Crystal; Space group; Functional; Theoretical band gap [eV]
Cd2SeS; P-4m2; HSE06@PBE; 1.65